First-principles data

The Ag_i defect in cubic AlP was studied in DD-RSH-CAM, where its closest silver–phosphorus distance, charge state +1 equals 2.46 angstrom.